DFT results

Task: estimate the r²SCAN+rVV10 result for RbMgBr3 (P63/mmc, No. 194).
Answer: valence-band separation E_v1 − E_v2 0.19 eV

Q: What does DFT-r2SCAN give for Ta2C (Pbcn)?
A: The Ta 5d orbital occupancy per atom is 3.9, the centre of gravity of the occupied Ta 5d states with respect to the Fermi energy is -2.77 eV, the C 2p orbital occupancy per atom is 3.3 and the centre of gravity of the occupied C 2p states with respect to the Fermi energy is -4.48 eV.